compound, space group, method, result
Ga3NP2, C222, GGA-PBEsol, ΔE_f -0.30 eV atom⁻¹
cubic RuSn, "P213, no. 198", GGA-PBEsol, ΔE_f -0.07 eV atom⁻¹
tetragonal Au2BiCu2Sn, "I4mm, no. 107", GGA-PBEsol, average DOS within approximately ±0.2 eV of the Fermi level 0.312 states/eV per atom
YRh2Ga2C, Fmmm, HSE, average DOS within approximately ±0.4 eV of the Fermi level 0.405 states/eV per atom; highest Gamma-point phonon wavenumber of the calculated cell 843.3 cm^-1
monoclinic Cu2MgO4Si, "C2/m, no. 12", TM, volume 10.1 A^3/atom
tetragonal AgGaPt2, "P4/mmm, no. 123", r²SCAN, bulk resistivity at room temperature 3.8 μΩ·cm
trigonal IMgNSr, "P-3m1, no. 164", GGA-PBEsol, volume 21.4 A^3/atom
CaLiIn5, P4/mmm, GGA-PBEsol, lowest optical-branch frequency at the BZ center (negative for an imaginary mode) 53.87 cm^-1